Simulation summary

AlH(CH₃)₂_ad → AlH(CH₃)_ad + CH₃_ad on Cl-precovered RuAl(100) (Al-term., 5.6 Cl_ad/nm²), 1.07 nm² cell / rev-vdW-DF2 (remark: this method missed its lab check on clean surfaces' barriers; the barrier may be too high, as the path starts above the reactants' lowest state; the search may have missed a lower arrangement of the layer; no saddle was found on the path) / energy barrier of the proposed pathway from the adsorbed reactant: 0.81 eV / peak energy of the proposed pathway relative to the adsorbed products at infinite separation: 0.71 eV / apparent activation energy along the proposed path, relative to the reactant in the gas phase: -1.52 eV / gas-referenced peak energy of the proposed pathway relative to that on the bare surface: -0.20 eV
the reaction MoO2Br* → MoOBr* + O* on Si-terminated Mo5Si3(110) / optB88-vdW//rev-vdW-DF2 (remark: the same calculation in rev-vdW-DF2 missed its lab check; the barrier may be far too high, as the top wasn't joined to the reactant; no saddle, as the path falls straight to the products) / energy barrier of the proposed pathway from the adsorbed reactant: 0.41 eV
the reaction Ni(iPr-dad)* → Ni* + iPr-dad* on Al-terminated Ni2Al3(10-11), iPr-dad: 1,4-diisopropyl-1,4-diazabutadiene / r2SCAN+rVV10//rev-vdW-DF2 (remark: the same calculation in rev-vdW-DF2 missed its lab check; the barrier may be far too high, as the top wasn't joined to the reactant; no saddle, as the path falls straight to the products) / energy barrier of the proposed pathway from the adsorbed reactant: 0.60 eV
HCOOH* dissociation to CHOH* + O* on CO/Mo(110) with 7.1 CO species/nm², 1.12 nm² cell / optB88-vdW//rev-vdW-DF2 (remark: the same calculation in rev-vdW-DF2 missed its lab check on clean surfaces' barriers; the barrier may be far too high, as the top wasn't joined to the reactant; no saddle, as the path falls straight to the products) / energy barrier of the proposed pathway from the adsorbed reactant: 0.24 eV / peak energy of the proposed pathway relative to the adsorbed products at infinite separation: 1.22 eV
reaction Ti(HCl)CpNCl* → TiCpNCl* + HCl* on N/Ti-terminated TiN(100) / RPBE//rev-vdW-DF2 (remark: no saddle was found on the path; a reactant or product has no intact minimum) / energy barrier of the proposed pathway from the adsorbed reactant: 0.16 eV
reaction Mo((CH3)3CN)(N(CH3)2)* → Mo(N(CH3)2)* + (CH3)3CN* on Mo/Si-terminated tetragonal MoSi2(110) / optB88-vdW//rev-vdW-DF2 (remark: the same calculation in rev-vdW-DF2 missed its lab check; no saddle, and the path may rise further) / energy barrier of the proposed pathway from the adsorbed reactant: 0.98 eV
the reaction Al(CH3CH(CH2)CH3)3* → Al(CH3CH(CH2)CH3)2* + CH3CH(CH2)CH3* on Al-terminated θ-CuAl2(001) precovered with 1.6 hfac per nm², 1.83 nm² cell, hfac: hexafluoroacetylacetonate / RPBE//rev-vdW-DF2 (remark: the surface itself rearranges; it may split as it lands; the barrier may be far too high, as the top wasn't joined to the reactant; no saddle, as the path falls straight to the products; the reactant is unbound in this method, so this means little) / energy barrier of the proposed pathway from the adsorbed reactant: 1.45 eV
elementary step Ir(cyclo[C(CH₂CH₂)CHCHCHCH])(COD)* → Ir(COD)* + cyclo[C(CH₂CH₂)CHCHCHCH]* over Ir(100), cod: 1,5-cyclooctadiene / optB88-vdW//rev-vdW-DF2 (remark: the same calculation in rev-vdW-DF2 missed its lab check; an adsorbate's ring lies on the surface, and has nearly left its metal; close to its periodic image, so may depend on the cell's size; the barrier may be far too high, as the path may not begin at the reactant's lowest pose; no saddle, as the path falls straight to the products) / energy barrier of the proposed pathway from the adsorbed reactant: 0.54 eV
elementary step RuO₄* → RuO₃* + O* on Si-covered Ru(10-15) with 5.9 preadsorbed Si atoms per nm², 1.35 nm² cell / optB88-vdW//rev-vdW-DF2 (remark: the same calculation in rev-vdW-DF2 missed its lab check on clean surfaces' barriers; the barrier may be far too high, as the top wasn't joined to the reactant; no saddle, as the path falls straight to the products) / energy barrier of the proposed pathway from the adsorbed reactant: 0.40 eV / apparent activation energy along the proposed path, relative to the reactant in the gas phase: -6.29 eV